First-principles data

Calculations on orthorhombic RbCeMnS3 (space group Cmcm) with r²SCAN+rVV10 yield an E_f of -1.8 eV/atom.
With r²SCAN+rVV10, we obtain for Y7P3 (space group P63mc) an E_f of -1.1 eV/atom.
Calculations on cubic Nd3Os4Ge13 (space group Pm-3n) with r²SCAN yield an E_f of -0.3 eV/atom.
With r²SCAN, we obtain for YGa2Ge2 (space group P-3m1) an E_f of -0.4 eV/atom.
With r²SCAN+rVV10, we obtain for orthorhombic MgI2·8H2O (space group Cmce) an E_f of -1.1 eV/atom.
Calculations on cubic YAg5 (space group F-43m) with r²SCAN yield an E_f of -0.2 eV/atom.
Calculations on trigonal AgCdInCl6 (space group P-31c) with r²SCAN+rVV10 yield an E_f of -1.3 eV/atom.
Calculations on trigonal Sr3Cu2RuO9 (space group P-3m1) with r²SCAN+U yield an E_f of -1.8 eV/atom.
Calculations on tetragonal Ti3Te2 (space group I4/mmm) with r²SCAN+rVV10 yield an E_f of -0.6 eV/atom.
With r²SCAN, we obtain for monoclinic Ba5CmO6 (space group C2/m) an E_f of -2.8 eV/atom.
With r²SCAN+U, we obtain for monoclinic K2NpSnCl8 (space group P2/m) an E_f of -1.9 eV/atom.
Calculations on tetragonal ordered Sr0.75Ca0.25 (space group I4/mmm) with r²SCAN yield an E_f of 0.0 eV/atom.
Calculations on orthorhombic MnNi5 (space group Cmmm) with r²SCAN yield an E_f of -0.1 eV/atom.
With r²SCAN, we obtain for Ba3Ga3Si (space group Imm2) an E_f of -0.5 eV/atom.
Calculations on orthorhombic NbNiB (space group Cmcm) with r²SCAN yield an E_f of -0.6 eV/atom.
Calculations on MnNi2InN (space group P4/mmm) with r²SCAN yield an E_f of -0.2 eV/atom.